formula	case	functional	remark	intrinsic-atomic-orbital (IAO) charge of C (ground state) [e]
SiO2 on 4H-SiC(1-100)	C atom (bonded to 1 C at 1.49 Å and 3 Si at 1.95 to 2.00 Å; bonded to the added C; 1.1 Å into the 4H-SiC from the interface) at interstitial C (charge +2; 0.9 Å into the 4H-SiC from the interface) in a stack	HSE	one small model of the interface; includes a wider rearrangement of the stack; atoms move off their sites	-0.71